First-principles data

compound; symmetry; functional; calculated DD-RSH-CAM direct–fundamental gap difference Eg,dir − Eg [eV]
trigonal Al3B7O12N2; #156; DD-RSH-CAM; 0.00